Simulation summary

crystal; symmetry; system; method; remark; result
rhombohedral SnGe4S2Se3; R3m; -; DFT (PBEsol); -; atomic volume 22 A^3/atom
monoclinic InAl4P2As3; Cm; neutral Al-site vacancy (site 2 of 4), supercell size: 30 atoms, reference: pure elements; r2SCAN+rVV10; doubtful: it includes the strain energy of another functional's geometry; E_f 5.0 eV
tetragonal Li4NpO5; I4/m; -; DFT (PBEsol); -; heat of formation -2.4 eV per atom
hexagonal Nb4InC2Bi(11-20) slab; P-6m2; t_film = 4.9 Å; hybrid DFT (HSE06); -; computed band-gap energy 0.0 eV
orthorhombic Ca2MnO4(010) slab; Pbam; t_film = 13.9 Å; hybrid DFT (HSE06); -; net magnetic moment μ 0.4 μB per atom
trigonal Ru2Ir(10-10) slab; P-3m1; t_film = 9.4 Å; DFT (LDA); -; density of states within about 0.2 eV of the Fermi energy 1.318 states/eV per atom
orthorhombic BaSr2S3; Immm; Lu on the Sr site, substitution level 1/10; DFT (r2SCAN); -; "unit cell dimension a 4.307 angstrom; unit-cell parameter b 6.146 angstrom; c-axis length 13.01 angstrom; ⟨d_NN⟩ (dopant site, 6-fold coordination) 2.803 angstrom; change in cell volume per atom -2.634 %"
orthorhombic Cs5Nb2S4Br9; Immm; -; hybrid DFT (HSE06); -; "computed widest gap in the density of states around E_F 2.806 eV; computed gap between the highest occupied and lowest unoccupied levels 2.806 eV"
tetragonal CaRh2GaSi; I4mm; As on the Si site, substitution level 1/5; DFT (r2SCAN); -; "unit cell dimension a 4.151 angstrom; c-axis length 10.14 angstrom; ⟨d_NN⟩ (dopant site, 5-fold coordination) 2.454 angstrom; change in cell volume per atom 0.600 %"
SrMgZn; -; film with its surfaces parallel to the (001) planes, ≈8-Å-thick layer with the outermost Sr substituted by Eu, indices in the ordered crystal's lattice basis; optPBE-vdW; -; work function 2.6 eV
hexagonal WMn2; P63/mmc; Mo on the Mn site (site 1 of 2), substitution level 1/24; DFT (LDA); -; density of states within about 0.4 eV of the Fermi energy 1.300 states/eV per atom
TiCo2Al5; I4/mmm; Ni substituting for Co, 1 in 8; TM; doubtful: it includes the strain energy of another functional's geometry; substitution energy E_sub -0.2 eV
monoclinic CaAs2(010) slab; P21/m; t_film = 5.7 Å; SCAN; -; EA 3.8 eV
tetragonal AgZn2GaS4(100) slab; I-42m; t_film = 5.5 Å; PET-MAD-S 1.6 (machine-learned potential); -; E_surf 0.7 J/m^2
monoclinic ScTaO4; P2/m; nanosheet, 2-layer stack; r2SCAN+D3(BJ); -; ionization potential 8.3 eV
cubic Nb2MoCo(110) slab; Fm-3m; t_film = 8.8 Å; hybrid DFT (HSE06); -; net magnetic moment μ 0.3 μB per atom